DFT results

Q: What does r²SCAN give for VNbP (P-62m)?
A: The calculated band gap E_g is 0.00 eV.

Task: estimate the r²SCAN result for MoVP2 (P-3m1).
Answer: V 3d PDOS at E_F (states/eV/V atom) 0.99, Mo 4d PDOS at E_F (states/eV/Mo atom) 0.59 and P 3p PDOS at E_F (states/eV/P atom) 0.067

Q: What does GW (G₀W₀@r2SCAN) give for Sr3P3N7 (P2/c)?
A: The calculated direct band gap is 5.32 eV, the QP weight at the VBM is 0.79, the Z factor at the conduction band edge is 0.84, the calculated E_g^SOC is 5.15 eV and the calculated direct band gap with SOC is 5.32 eV.

Task: estimate the r2SCAN+rVV10 result for BiSn2Y6Te3 (C2/m).
Answer: unscreened Drude plasma frequency ħω_p 3.02 eV, minimum unscreened ħω_p over polarizations 2.93 eV, first (lowest) plasmon energy 0.70 eV, transparency window width above the plasmon energy 0.00 eV, solar absorptivity of the opaque material 61 % and VLT (10 nm film) 38 %

Q: What does r²SCAN give for Pd6Ag3Sb (P21/m)?
A: The 5p orbital population per Sb atom (occupied states) is 3.1 and the band center ε_5p − E_F of occupied Sb states is -4.71 eV.

Q: What does r2SCAN+U give for V3Fr2O8 (P4bm)?
A: The formation energy is -2.44 eV atom⁻¹.

Task: estimate the r²SCAN result for BeAgCsF4 (P21/m).
Answer: valence-band separation E_v1 − E_v2 0.00 eV

Q: What does r²SCAN give for Na2NiVS4 (P-1)?
A: The d_NN(V–S) is 2.15 angstrom, the d_NN(Ni–S) is 2.22 angstrom and the d_NN(Na–S) is 2.82 angstrom.

Q: What does r²SCAN give for InNi5Eu (R-3m)?
A: The DOS at E_F is 1.04 per eV per atom.

Task: estimate the r2SCAN+rVV10 result for AuSbSe3 (C2/m).
Answer: conduction-band effective mass along b 0.48 mₑ, effective mass of electrons at an angle of 3° to the crystallographic c axis 0.58 mₑ and electron effective mass at 3° from the normal to the bc plane 1.4 mₑ

Q: What does HSE06 give for ZrTeS (P63mc)?
A: The calculated direct band gap is 0.82 eV and the calculated E_g^SOC is 0.00 eV.

Q: What does r²SCAN give for PdAs3 (Im-3)?
A: The V/N is 20.5 Å³ per atom.

Q: What does r2SCAN+rVV10 give for C10H10Cl2N2 (C2/c)?
A: The electron effective mass at 9° from the normal to the bc plane is 6.8 mₑ, the conduction-band effective mass along b is 7.3 mₑ and the effective mass of electrons at an angle of 9° to the crystallographic c axis is 14 mₑ.

Task: estimate the r2SCAN+rVV10 result for La7NBr12 (R-3).
Answer: La 5d PDOS at E_F (states/eV/La atom) 0.83, La 4f PDOS at E_F (states/eV/La atom) 0.089, N 2p PDOS at E_F (states/eV/N atom) 0.009 and Br 4p PDOS at E_F (states/eV/Br atom) 0.033

Q: What does r²SCAN give for CuBaP2 (Cmcm)?
A: The formation energy is -0.70 eV atom⁻¹.

Q: What does r2SCAN+U give for NaPuH2F6 (P21/c)?
A: The magnetization M is 0.00 μ_B/atom.